Task: estimate the HSE06 result for Pb3Sn5S2Se2Te4 (I4mm, #107) (remark: doubtful: it includes the strain energy of another functional's geometry).
Answer: energy of mixing from Pb4SSeTe2 and Sn4SSeTe2 in the P4mm structure -2.582 meV/atom